Computed values

At the DFT-PBEsol level, gadolinium-doped zinc blende Ga0.75Sc0.25N, 2.08 at.% on the cation sublattice (no applied stress, one SQS realization with cell contents Ga35Sc12GdN48) (remark: not checked against measurements) shows a ΔE relative to wurtzite of 53.0 meV per formula unit.

According to ωB97M-V//ωB97X-D3(BJ), gaseous Rh(NH2)(chd)⁺ (cation of: amido(1,3-cyclohexadiene)rhodium) has a spin multiplicity of the ground state of 2.

According to DFT-r2SCAN, an O atom (bonded to 1 In, 1 Ga and 1 Zn; 2.62 Å from the defect) at an O vacancy holding one H (charge -1; as H on metal; the missing O was bonded to 2 In, 1 Ga and 1 Zn; nearest metals Ga at 2.0 Å, In at 2.2 Å, In at 2.2 Å, Zn at 2.3 Å and In at 3.4 Å) in amorphous In-Ga-Zn oxide (In:Ga:Zn = 5:1:3) (remark: such values missed their lab check; a learned potential made the glass; it may ionize in a larger cell; metals trap two of the electrons, and in HSE06 such forms are almost never as stable as charge +1) has an electric quadrupole coupling constant C_Q of the O-17 nucleus of 5.05 MHz and an asymmetry parameter η of the electric field gradient tensor of 0.30.

According to ωB97M-V/SMD//B3LYP-D4, the second transition state in the aqueous cleavage of the Si-N bond of SiF3-NHSiH3 (a cluster model of silicon nitride) by NH2OH (by its O) (3 further explicit waters, etchant at 1 mol/L, associative path; at this point: H transfer) has a Wiberg bond index of the Si–N bond to the leaving group of 0.79, a central Si atomic charge (IAO) of 1.97 e and a q_IAO(leaving N) of -1.20 e.

According to harmonic transition-state theory on RPBE//rev-vdW-DF2, the reaction C2H4* + O* → CH2CH* + OH* on Ru(0001) has a common logarithm of the rate constant of the forward reaction in s⁻¹ per site, at 200 °C and unit coverages of -0.6, a common logarithm of the rate constant of the forward reaction in s⁻¹ per site, at 300 °C and unit coverages of 1.9, a common logarithm of the rate constant of the forward reaction in s⁻¹ per site, at 400 °C and unit coverages of 3.6 and a log10 kb (s⁻¹ per site, unit coverages) at 300 °C of 4.5.

At the B3LYP-D4/C-PCM with no outer waters level, aqueous [Ta(C2H3O2)(OH)5]⁻ (octahedral, singlet, ligand bound by 1 carboxyl O; ligand, in any protonation state: acetate) shows an internuclear distance between the most positively charged H and the O bonded to it of 0.969 Å, a zero-point energy correction of 299.6 kJ mol⁻¹ and a CN(Ta) of 6.

At the HSE06-D3(BJ)//r2SCAN+rVV10 level, the etch step (*NH)(*O)2SiF + HF(g) + NH3(g) → (*NH)(*O)SiF2 + *OH + NH3(g) (HF breaking the Si-O back bond, with NH3 as the proton's relay; NH in place of one of the site's O neighbours) on single-silanol-terminated (101) surface of α-cristobalite SiO2 with a hydroxyl density of 4.9 nm⁻² (1.63 nm² supercell) (remark: r2SCAN+rVV10 missed its lab check on barriers; a barrierless path may exist; a lower adsorbed state, with the proton already passed, may exist; the saddle may be that of another motion) shows a forward barrier from the adsorbed state of 1.18 eV.

At the DFT-HSE06 level, a-HfO2/a-InGaZnO4 interface with a nearby oxygen vacancy (2.6 Å into the amorphous InGaZnO4 from interface 2, total charge 0, reaction: the O vacancy + H2 → 2 H on its cations) (remark: one path at one site in one model; not checked against measurements) shows a ΔE‡ (forward) of 0.58 eV, an Ea,rev of 1.13 eV and a total-energy change from initial to final state of -0.55 eV.

According to scalar-relativistic CCSD(T), the manganese–bismuth neutral-atom pair in isolation (b = 0 trajectory on the lowest electronic state found, as a function of relative translational energy) (remark: not checked against measurements; lacks spin-orbit coupling, which matters here) has an internuclear separation at closest approach for E = 1 eV of 2.148 Å, an internuclear separation at closest approach for E = 3 eV of 1.977 Å, an internuclear separation at closest approach for E = 10 eV of 1.729 Å, an internuclear separation at closest approach for E = 30 eV of 1.466 Å, an internuclear separation at closest approach for E = 100 eV of 1.171 Å and an internuclear separation at closest approach for E = 300 eV of 0.905 Å.

At the DFT-HSE06 level, N on O's site next to interstitial H in Si2N2O in Cmc21 (charge +1, spin 1/2, about Cs symmetry, nucleus: N with 3 Si at 1.70 to 1.74 Å, 2.7 Å from the atom with the most spin, mean of 2 alike) shows a p-orbital spin population in the atom's PAW sphere of 0.089 electrons.

According to r2SCAN-D4//PBE0-D3(BJ), the gas-phase reaction Al(iBu)3 + NH3 → Al(iBu)2(NH2) + isobutane (remark: not checked against measurements; the barrier from the reactants' complex may be much higher) has a ΔH^‡ at 298 K for one step, referenced to isolated reactants of -0.6 kJ mol⁻¹.

At the transition-state theory with Eckart tunneling on PBE0-D3(BJ)//ωB97X-D3(BJ) level, the gas-phase silylation TiCpCl3 + Si2H6 → Ti(SiH3)CpCl2 + SiH3Cl (remark: not checked against measurements) shows a log10 k at 100 °C (high-pressure limit, k in cm³ molecule⁻¹ s⁻¹) of -42.1, a log10 k at 200 °C (high-pressure limit, k in cm³ molecule⁻¹ s⁻¹) of -36.6, a log10 k at 300 °C (high-pressure limit, k in cm³ molecule⁻¹ s⁻¹) of -33.0 and a log10 k at 400 °C (high-pressure limit, k in cm³ molecule⁻¹ s⁻¹) of -30.4.